| Crystal | Case | Theory | Remark | Result |
|---|---|---|---|---|
| amorphous 10:1:1 indium-gallium-zinc oxide | In atom (bonded to 6 O; 3.25 Å from the defect) at interstitial H (charge -1; as a hydroxyl; nearest metals In at 2.4 Å, In at 2.5 Å, In at 2.7 Å, In at 2.9 Å and Ga at 3.2 Å) | LAK on r²SCAN geometries | such values missed their lab check, which had only other elements; a learned potential made the glass; it may ionize in a larger cell; metals trap two of the electrons, and in HSE06 such forms are almost never as stable as charge +1; includes a lasting rearrangement of the glass | C_Q(¹¹⁵In) 178 MHz |
| amorphous In-Zn mixed oxide with a molar In-to-Zn ratio of 2:1 | In atom (bonded to 6 O; 3.34 Å from the defect) at an O vacancy (charge +2; the missing O was bonded to 1 In and 3 Zn; nearest metals Zn at 1.9 Å, Zn at 2.3 Å, Zn at 2.4 Å, In at 2.5 Å and In at 3.3 Å) | r²SCAN | such values missed their lab check, which had only other elements; a learned potential made the glass | C_Q(¹¹⁵In) 132 MHz; asymmetry ηQ of the quadrupole coupling tensor 0.56 |
| amorphous 2:3:1 indium-gallium-zinc oxide | In atom (bonded to 5 O; to 7 O without the defect; 3.70 Å from the defect) at an O vacancy (charge +2; the missing O was bonded to 1 In, 2 Ga and 1 Zn; nearest metals In at 2.0 Å, Ga at 2.0 Å, Zn at 2.2 Å, Ga at 2.4 Å and Ga at 3.4 Å) | LAK on r²SCAN geometries | such values missed their lab check, which had only other elements; a learned potential made the glass; includes a lasting rearrangement of the glass | C_Q(¹¹⁵In) -158 MHz |
| InGaZnO4 (amorphous, quench rate = 3 K/ps) | In atom (bonded to 4 O and 1 H; to 6 O without the defect; 2.03 Å from the defect) at an O vacancy with one H 3.6 Å away (charge -1; as H on metal; the missing O was bonded to 2 In and 1 Zn; the metals nearest to the vacant site are Zn at 1.4 Å, Ga at 1.5 Å, In at 2.4 Å, Zn at 2.9 Å and Zn at 3.5 Å) | LAK on r²SCAN geometries | such values missed their lab check, which had only other elements; a learned potential made the glass; metals trap two of the electrons, and in HSE06 such forms are almost never as stable as charge +1 | C_Q(¹¹⁵In) -150 MHz |